DFT results

ZnIn2GeAs2P2 (space group P-421m), 2 + 2 superlattice | r2SCAN | volume: 24.1 Å³/atom